First-principles data

crystal  case  functional  remark  harmonic Gibbs free energy of adsorption at 10 Pa and 200 °C [eV]  harmonic Gibbs free energy of adsorption at 10 Pa and 300 °C [eV]  harmonic Gibbs free energy of adsorption at 10 Pa and 400 °C [eV]
Ni(tmeda)Cl2 adsorbed on Al-terminated NiAl(100)  tmeda: tetramethylethylenediamine  rev-vdW-DF2  this method missed its lab check on binding energies; some starts fell apart, so it may be short-lived  -3.84  -3.56  -3.28